Calculated properties

* cubic HBr [Fm-3m, No. 225]: r²SCAN+D3(BJ) density 4.741 g/cm³, mean distance to the nearest neighbour 2.420 Å, lattice constant a 4.840 Å, shortest distance from H to another atom 2.420 Å; vs measured: HBr (cubic, Fm-3m): density = 2.78 g/cm³ (100 K)